DFT results

La4 Ni1 Zn3 (P4/mmm) by r²SCAN → energy width ΔE of the hyperbolic window 0.00 eV, absorptive part ε2 of the interband dielectric function averaged from 800 to 2500 nm 37